Calculated properties

HSE06 gives a Si atom (bonded to 1 P at 2.33 Å and 3 Si at 2.35 to 2.37 Å; bonded to the added P; 1.8 Å into the Si from the Si/SiO2 interface at the channel's lower face) at a Si dangling bond (backed by two Si and one O) with P in place of the Si (charge 0; 0.3 Å into the Si from the Si/SiO2 interface at the channel's lower face) in a stack of La-incorporated HfO2/SiO2 on Si(001) (remark: one small model of the interface) a net charge on Si from ground-state IAO population analysis of -0.04 e.

HSE06 predicts that a Si atom (bonded to 4 O at 1.61 to 1.63 Å; 2.3 Å from the defect's centre; 4.2 Å into the amorphous SiO2 from the interface) at an O vacancy (charge +2; 6.2 Å into the amorphous SiO2 from the interface) in a stack of monoclinic HfO2(001) on amorphous SiO2 (remark: one small model of the interface; includes a wider rearrangement of the stack; not converged with the cell's size) has a net charge on Si from ground-state IAO population analysis of 1.85 e.